Computed values

Ge(100)-(2×1) with OH-Ge-Ge-H dimers, all oriented the same way along the row, reaction O-H* + SiH(NMe2)3 → O-SiH(NMe2)2* + HNMe2 (first ligand exchange), 1.28 nm² cell by r2SCAN+rVV10 (remark: not checked against measurements) => pre-reaction adsorption energy, negative when bound -0.84 eV, energy of the separated products relative to the separated reactants -0.96 eV, ΔE_rxn from the separated reactants to the separated products, at the most favourable site found -1.18 eV, E_rxn with the gaseous product still adsorbed, relative to the separated reactants -1.16 eV, E_des of the gaseous product 0.20 eV
one added water molecule, intact or split into two hydroxyls, in amorphous Ga-Zn oxide (Ga:Zn = 1:2), at a site beside a void where it rests at charge 0 as two hydroxyls, with O bonded to Ga at 1.86 Å, Ga at 1.88 Å, and O bonded to Zn at 2.01 Å, Zn at 2.06 Å, Zn at 2.07 Å, Fermi level at the conduction band minimum, against water vapour by HSE06 (relaxed in HSE06) (remark: a learned potential made the glass; not checked against measurements, and a related check on crystals missed; without dispersion; one site in one model; includes a lasting rearrangement of the glass) => formation energy in charge state 0 -1.09 eV
the reaction H2* → 2 H* on Ru(0001) precovered with 2.9 PF3 per nm², 1.02 nm² cell by harmonic transition-state theory on RPBE//rev-vdW-DF2 => log10(k_rev/s⁻¹) at 300 °C, per site at unit coverages 8.3, log10 of the reactive sticking coefficient at 300 °C, neglecting site blocking by the layer 0.0
amorphous form of Ga2O3, Ga atom (neighbours O at 1.81, 1.85, 1.87 and 1.88 Å; nearest metal Ga at 2.81 Å; 2.11 Å from the defect) at an O vacancy (charge +2; the missing O was bonded to 3 Ga; nearest metals Ga at 2.1 Å, Ga at 2.2 Å, Ga at 3.0 Å, Ga at 3.1 Å and Ga at 3.3 Å) by LAK on r2SCAN geometries (remark: such values missed their lab check; a learned potential made the glass) => ⁷¹Ga quadrupole coupling C_Q (eQV_zz/h) -17.1 MHz, electric-field-gradient (EFG) asymmetry η 0.83
amorphous In-Ga-Zn oxide (In:Ga:Zn = 2:1:1), O atom (neighbours Zn at 1.90 Å (which has 3 O), In at 2.11 Å (6 O), In at 2.16 Å (3 O); 2.75 Å from the defect) at an O vacancy with one H 2.3 Å away (charge -1; as H on metal; the missing O was bonded to 1 In, 1 Ga and 1 Zn; the metals nearest to the vacant site are Ga at 1.6 Å, In at 1.8 Å, Zn at 2.6 Å, Zn at 2.9 Å and Ga at 3.4 Å) by HSE06 on r2SCAN geometries (remark: such values missed their lab check; a learned potential made the glass; metals trap two of the electrons, and in HSE06 such forms are almost never as stable as charge +1) => C_Q(¹⁷O) 4.73 MHz, electric-field-gradient (EFG) asymmetry η 0.57
gas-phase ligand-exchange reaction TiH3F + SiH4 → TiH4 + SiH3F by ωB97X-D3(BJ) => S(TS) − S(separated reactants) at 298 K and 1 bar on the singlet spin surface -124.5 J/(mol K), ΔE_ZPE (singlet TS minus separated reactants) 6.4 kJ/mol
the gas-phase abstraction YCl3 + CH3 → YCl2 + CH3Cl by transition-state theory with Eckart tunneling on PW6B95-D3(BJ)//ωB97X-D3(BJ) (remark: not checked against measurements) => log₁₀ of the rate coefficient in cm³ molecule⁻¹ s⁻¹ at 100 °C in the high-pressure limit -30.6, log₁₀ of the rate coefficient in cm³ molecule⁻¹ s⁻¹ at 200 °C in the high-pressure limit -26.1, log₁₀ of the rate coefficient in cm³ molecule⁻¹ s⁻¹ at 300 °C in the high-pressure limit -23.4, log₁₀ of the rate coefficient in cm³ molecule⁻¹ s⁻¹ at 400 °C in the high-pressure limit -21.7
gas-phase silylation Ru(Me-amd)2(CO)2 + SiH2Cl2 → Ru(Me-amd)(SiHCl2)(CO)2 + HMe-amd, HMe-amd: N,N'-dimethylacetamidine, Me-amd: N,N'-dimethylacetamidinate by ωB97M-V//ωB97X-D3(BJ) (ωB97X-V for some structures) (remark: not checked against measurements) => enthalpy change of the reaction at 298 K -27.1 kJ/mol, reaction Gibbs energy ΔrG at 100 °C and 1 bar -34.2 kJ/mol, reaction Gibbs energy ΔrG at 200 °C and 1 bar -37.3 kJ/mol, reaction Gibbs energy ΔrG at 300 °C and 1 bar -40.6 kJ/mol, reaction Gibbs energy ΔrG at 400 °C and 1 bar -44.1 kJ/mol
amorphous In-Ga-Zn-O (In:Ga:Zn = 4:1:1), O atom (bonded to 4 In; 3.42 Å from the defect) at an O vacancy with one H 3.5 Å away (charge -1; as H on metal; the missing O was bonded to 2 In and 1 Ga; the metals nearest to the vacant site are In at 1.7 Å, In at 1.8 Å, In at 2.1 Å, In at 3.0 Å and In at 3.6 Å) by LAK on r2SCAN geometries (remark: such values missed their lab check; a learned potential made the glass; it may ionize in a larger cell; metals trap two of the electrons, and in HSE06 such forms are almost never as stable as charge +1; the sign means little, as η is near 1) => C_Q(¹⁷O) 2.77 MHz
ZnEt2 adsorbed on bare monoclinic ZrO2(001), coverage 0.93 per nm², intact by ωB97M-V//r2SCAN+rVV10 (remark: not checked against measurements; the surface is metastable, as it has a lower form) => adsorption energy (negative if bound) -1.89 eV
cubic cadmium telluride, arsenic-chlorine pair (AsTe–ClTe), charge 0, Cs symmetry by HSE06 at r2SCAN's lattice (remark: the structure may be metastable in r2SCAN) => ⟨d(Cl–Cd)⟩ (defect Cl, 3 neighbors, 64-site cell, 1 k-point) 2.795 Å
hydroxylated α-Al2O3(0001), with 15.3 bridging OH per nm², reaction O-H* + (O)2GaMe* → (O)3Ga* + CH4 (later ligand exchange; following O-H* + GaMe3 → O-GaMe2* + CH4 and then O-H* + O-GaMe2* → (O)2GaMe* + CH4; the grafted Ga is bonded to two O and one OH of the surface), 1.37 nm² cell by transition-state theory on RPBE//r2SCAN+rVV10 (remark: r2SCAN+rVV10 missed its lab check on barriers) => barrier-crossing rate constant at 100 °C expressed as log10(k/s⁻¹) -8.1, barrier-crossing rate constant at 200 °C expressed as log10(k/s⁻¹) -3.6, barrier-crossing rate constant at 300 °C expressed as log10(k/s⁻¹) -0.7, barrier-crossing rate constant at 400 °C expressed as log10(k/s⁻¹) 1.3
amorphous indium-zinc oxide (1:2 In:Zn), O atom (bonded to 1 In and 3 Zn; 3.44 Å from the defect) at an O vacancy (charge +2; the missing O was bonded to 2 In and 2 Zn; nearest metals Zn at 2.3 Å, Zn at 2.3 Å, In at 2.7 Å, In at 3.0 Å and Zn at 3.0 Å) by r2SCAN meta-GGA (remark: such values missed their lab check; a learned potential made the glass) => C_Q(¹⁷O) -2.16 MHz, electric-field-gradient (EFG) asymmetry η 0.43
unmodified rhodium (111), ordered monolayer of the sulfonic acid C4H10O3S (R-SO3H → RSO3* + ½ H2, R = butyl) by optB88-vdW on rev-vdW-DF2 geometries (remark: this kind of calculation missed its lab check) => most stable coverage by energy per molecule (among 3.22, 4.02 and 4.6) 4.60 molecules/nm²
Si(100)-2×1 slab with the dangling bond of every dimer atom saturated by one H, reaction Si-H* + SiH2Me2 → Si-SiHMe2* + H2 (ligand exchange on a hydrogen-ended surface), 1.18 nm² cell by HSE06-D3(BJ)//r2SCAN+rVV10 with a CCSD(T) cluster correction (remark: not checked against measurements) => reactant Ead (negative for exothermic adsorption) -0.35 eV, reaction energy with reactants and products at infinite separation -0.26 eV, net energy change for adsorption plus surface reaction, starting from separated reactants and excluding product desorption -0.29 eV, desorption energy E_des of the gaseous product 0.03 eV
interstitial O near the a-ZrO2/a-Al2O3 interface, 5.1 Å into the amorphous Al2O3 from interface 2, bonded to 2 O at charge +2, bonded to 3 Al at charge -2 by HSE06 hybrid DFT (remark: one site in one model; the defect moves or rebonds away from this site; not converged with the cell's size; this method missed its lab check) => 0/-2 trap level above the valence band edge of amorphous ZrO2 1.95 eV, E_CBM(a-ZrO2) − ε(0/-2) 3.11 eV, 0/-2 trap level above the valence band edge of amorphous Al2O3 1.65 eV, E_CBM(a-Al2O3) − ε(0/-2) 3.79 eV